First-principles data

Q: What does PBE give for antiperovskite Mn3GaC [Pm-3m]?
A: The formation energy is -0.2 eV per atom.